Computed values

Calculations on WOCl4 + AlH3 → WH(O)Cl3 + AlH2Cl (gas-phase ligand exchange) with transition-state theory with Eckart tunneling on ωB97M-V//ωB97X-D3(BJ) (ωB97X-V for some structures) (remark: not checked against measurements; in ωB97M-V at 300 °C it's limited by collisions, so only an upper bound; overstated, as the saddle lies below the reactants) yield a log10 k_HPL at 100 °C (k in cm³/molecule/s) of -9.4, a log10 k_HPL at 200 °C (k in cm³/molecule/s) of -9.3, a log10 k_HPL at 300 °C (k in cm³/molecule/s) of -9.3 and a log10 k_HPL at 400 °C (k in cm³/molecule/s) of -9.3. Calculations on the reaction (MeCp)* → cyclo[C(CH2)CHCHCHCH]* + H* on Rh(111) with harmonic transition-state theory on RPBE//rev-vdW-DF2 yield a 200 °C forward rate constant, log10(k/s⁻¹) of 8.4, a 300 °C forward rate constant, log10(k/s⁻¹) of 9.3, a 400 °C forward rate constant, log10(k/s⁻¹) of 9.8 and a log10 of the reverse rate constant in s⁻¹ at 300 °C, per site at unit coverages of 6.9. With DD-PBE0 on HSE06 geometries, we obtain for the (Zn_Si + Zn_Si) complex in silicon (charge -1, spin 1/2, about C2h symmetry, nucleus: Si with 4 Si at 2.36 Å, 3.84 Å from the atom with the most spin, mean of 4 alike) (remark: probably depends on the cell's size) an integrated spin magnetization in the atom's Voronoi volume of 0.011 electrons. With ωB97X-D3(BJ), we obtain for gaseous SnMe3(O2CH)⁺ (doublet, cation of: (formato)trimethyltin) a min ∠C-Sn-O of 80 deg, a maximum C-Sn-O angle of 141 deg and a θ_O-Sn-O of 61 deg. Calculations on the first intermediate in the aqueous cleavage of the Si-N bond of Si(NHSiH3)(OSiH3)(OH)-NHSiH3 (a cluster model of silicon oxynitride) by OH⁻ (3 further explicit waters, etchant at 1 mol/L, associative path; at this point: adduct) with ωB97M-V/SMD//B3LYP-D4 yield a Si-N WBO (bond to leaving group) of 0.68, a partial charge on the central Si from IAO population analysis of 1.76 e and a q_IAO(leaving N) of -1.16 e. Calculations on the decomposition of adsorbed Al(iPr-amd)Cl2 to adsorbed AlCl2 and adsorbed N,N'-diisopropylacetamidinate on the CoAl(110) surface terminated by both aluminum and cobalt (iPr-amd: N,N'-diisopropylacetamidinate) with harmonic transition-state theory on optB88-vdW//rev-vdW-DF2 (remark: the same calculation in rev-vdW-DF2 missed its lab check on barriers; the program warned about an electronic state) yield a 200 °C forward rate constant, log10(k/s⁻¹) of 12.1, a 300 °C forward rate constant, log10(k/s⁻¹) of 12.2 and a 400 °C forward rate constant, log10(k/s⁻¹) of 12.3. Calculations on host In-O bond close to the interface of an amorphous Al2O3 film on amorphous InGaZnO4 (3.3 Å into the amorphous InGaZnO4 from interface 2, total charge 0, reaction: In-O + NH3 → In-NH2 + H-O) with r2SCAN meta-GGA (remark: one path at one site in one model; not checked against measurements) yield an initial-state energy relative to the isolated neutral site and gas-phase NH3 of 0.13 eV, an E_TS − E(site⁰) − E(NH3, gas) of 1.11 eV and an energy of the final state with respect to the neutral site plus free NH3 of 0.62 eV. With HISS, we obtain for N on O's site in amorphous InGaZnO4 of low density (4.75 g/cm³) (remark: a learned potential made the glass; not checked against measurements, and a related check on crystals missed; the sites that gave a value needn't be typical) a standard deviation σ of the site-resolved reaction energies for filling oxygen vacancies of charge +2 from ½N2 to give defects of charge -1 with the Fermi level at the bottom of the conduction band of 0.62 eV.